With r2SCAN with hybrid band edges, we obtain for amorphous Be0.7Ta0.3O1.45 on 4H-SiC (remark: a learned potential made the glass) a valence-edge offset (barrier for holes) of 2.676 eV.
Calculations on the a-HfO2/crystalline Nb3ZrN4 interface, interfacial oxygen 7 nm⁻² with r2SCAN with HSE06 band edges (remark: a learned potential made the glass; doubtful) yield a p-type Schottky barrier of 2.995 eV.
Calculations on the a-HfO2/CdOs interface with r2SCAN with HSE06 band edges (remark: a learned potential made the glass; doubtful) yield a p-type Schottky barrier of 4.037 eV.
With r2SCAN with HSE06 band edges, we obtain for the a-ZrO2/largely disordered CdTa interface, interfacial oxygen 7 nm⁻² (remark: a learned potential made the glass; doubtful) a p-type Schottky barrier of 3.846 eV.
Calculations on the a-Al2O3/crystalline VN interface, interfacial oxygen 7 nm⁻² with r2SCAN with HSE06 band edges (remark: a learned potential made the glass; doubtful) yield a p-type Schottky barrier of 2.228 eV.
With r2SCAN with hybrid band edges, we obtain for the a-Hf0.9P0.1O2.05–4H-SiC interface (remark: a learned potential made the glass) a valence-edge offset (barrier for holes) of 2.187 eV.
Calculations on the a-Al2O3/crystalline Mo3TiC4 interface, interfacial oxygen 7 nm⁻² with r2SCAN with HSE06 band edges (remark: a learned potential made the glass; doubtful) yield a p-type Schottky barrier of 3.465 eV.
Calculations on MoSi2(110)/ML BiOBr with r2SCAN+rVV10 with HSE06 band edges (remark: this method failed a lab check: a barrier's change between two contacts, against spectra) yield a p-type Schottky barrier of 3.686 eV.